First-principles data

HSE06 on r²SCAN geometries run on non-crystalline Ga-Zn oxide of metal composition Ga:Zn = 1:2, Ga atom (neighbours O at 1.84, 1.85 and 1.91 Å; nearest metal Ga at 2.96 Å; 1.61 Å from the defect) with the most spin in its sphere at an O vacancy (charge +1; the missing O was bonded to 1 Ga and 3 Zn; nearest metals Ga at 1.6 Å, Zn at 2.3 Å, Zn at 2.4 Å, Zn at 2.5 Å and Ga at 3.5 Å) (remark: a learned potential made the glass; this form is never the stable one in HSE06) finished: site-projected s spin magnetisation (PAW sphere) = 0.100 electrons, p-projected spin density integrated over the atomic PAW sphere = 0.111 electrons, d spin density integrated over the atom's PAW sphere = 0.010 electrons